Calculated properties

| Compound | Symmetry | Case | Theory | Remark | Result |
|---|---|---|---|---|---|
| hexagonal Ru | P6<sub>3</sub>/mmc | substrate-free layer, 0.64 nm thick, parallel to the (0001) plane, 3 atomic layers, with 7.9 F atoms/nm² adsorbed in an ordered layer on the top face, 300 K, current along [1-100] | RPBE on rescaled r2SCAN geometries | not checked against measurements | Sharvin conductance per unit width 11.9 G₀/nm; ballistic conductance per unit cross-sectional area 1.43 ×10¹⁵ S/m²; area-normalized ballistic conductance relative to bulk 1.03; bulk-normalized conductivity (CRTA, same τ as bulk) 0.901; ballistic conductance normalized to the clean-film value in the same crystallographic direction 0.910 |
| cubic cobalt silicide (CoSi<sub>2</sub>) | Fm-3m | substrate-free layer, 1.23 nm thick, parallel to the (111) plane, 12 atomic layers, both faces Si-terminated and cut 0.77 Å above the next Co layer, with 8.2 H atoms/nm² adsorbed in an ordered layer on the top face, 300 K, current along [10-1] | PBEsol on rescaled r2SCAN geometries | not checked against measurements | Sharvin conductance per unit width with E<sub>F</sub> shifted by -0.2 eV 11.4 G₀/nm; Sharvin conductance per unit width with E<sub>F</sub> shifted by -0.1 eV 11.7 G₀/nm; Sharvin conductance per unit width with E<sub>F</sub> shifted by +0.1 eV 10.1 G₀/nm; Sharvin conductance per unit width with E<sub>F</sub> shifted by +0.2 eV 9.34 G₀/nm |